Task: estimate the DFT (PBEsol) result for TiAgB (Cmcm) (remark: without LO-TO splitting).
Answer: highest phonon wavenumber at q = 0 (without LO–TO splitting) 850 cm^-1

Q: What does mBJ give for MgSc2HfO6 (R-3)?
A: The computed direct band gap is 6.120 eV.

Task: estimate the r2SCAN meta-GGA result for Mg2Pt3As (R-3m).
Answer: average volume per atom 16.7 Å³/atom

Q: What does DFT-LDA give for K2WO2F4 (C2/m)?
A: The mean electronic dielectric constant ε_∞ is 2.658 and the n_∞ (orientational average) is 1.631.

Task: estimate the HSE06 hybrid DFT result for AlSc2In (Pmmm).
Answer: computed bandgap energy 0.00 eV

Q: What does DFT (PBEsol) give for K2AuCoO4 (Pm)?
A: The average volume per atom is 18.4 Å³/atom.

Q: What does EAM (force field) give for Mg5Ni (P4/mmm) (remark: doubtful: it relaxed to a cell whose proportions differ from the given one's by over 8%)?
A: The G_H is 19.76 GPa, the E_Hill is 51.80 GPa, the elastic stiffness constant C11 is 79.23 GPa, the elastic stiffness constant C12 is 19.03 GPa, the elastic stiffness constant C13 is 39.11 GPa and the elastic stiffness constant C33 is 57.74 GPa.

Q: What does DFT (PBEsol) give for AlInGa2N2As2 (Pm) (+4.5% equibiaxial strain in (001), other strain components zero) (remark: without LO-TO splitting)?
A: The highest phonon wavenumber at q = 0 (without LO–TO splitting) is 516 cm^-1.

Q: What does PET-OMat-S (machine-learned potential) give for Re4S4Te3Se (R3m)?
A: The minimum optical phonon frequency ω_min at the Γ point (imaginary modes negative) is 94.57 cm^-1.

Q: What does rVV10 give for Ag2TeF6 (R-3) (remark: without LO-TO splitting)?
A: The highest phonon wavenumber at q = 0 (without LO–TO splitting) is 452 cm^-1.

Q: What does HSEsol give for K2ThBr6 (P-31m) (+2% uniaxial deformation along [11-20])?
A: The computed bandgap energy is 5.53 eV.

Task: estimate the MS-B86bl result for Ag2HgGeSe3Te (Cm) (remark: doubtful: it includes the strain energy of another functional's geometry).
Answer: formation energy from the elements -0.14 eV/atom